Computed values

We ran DD-PBE0 on HSE06 geometries on a germanium-for-nitrogen substitution in 2H-AlN (charge 0, spin 1/2, about C1 symmetry, nucleus: Al with 3 N at 1.85 to 1.89 Å and 1 Ge at 2.27 Å, 2.27 Å from the atom with the most spin) and found that its quadrupole coupling eQVzz/h of ²⁷Al is 5.39 MHz and its net spin on the atom (in its Voronoi cell) is 0.096 electrons.

When a complex of a nitrogen-for-oxygen substitution and a nitrogen-for-oxygen substitution in corundum (Al$_{2}$O$_{3}$) (charge +1, spin 1/2, about C1 symmetry, nucleus: Al with 5 O at 1.85 to 1.97 Å and 1 N at 2.04 Å, 2.04 Å from the atom with the most spin) is calculated with HSE06, the quadrupole coupling eQVzz/h of ²⁷Al is 3.04 MHz, the field-gradient asymmetry η is 0.67, the net spin on the atom (in its Voronoi cell) is 0.003 electrons, the net s spin on the atom (in its PAW sphere) is -0.001 electrons, the net p spin on the atom (in its PAW sphere) is -0.001 electrons and the net d spin on the atom (in its PAW sphere) is 0.002 electrons.

We ran PBEsol on HSE06 geometries on a complex of substitutional aluminum and a single vacancy in diamond cubic Si (charge -2, spin 1/2, about C2h symmetry, nucleus: Al with 6 Si at 2.70 to 2.74 Å, part of the defect, 2.73 Å from the atom with the most spin) and found that its quadrupole coupling eQVzz/h of ²⁷Al is 2.04 MHz and its net spin on the atom (in its Voronoi cell) is 0.031 electrons.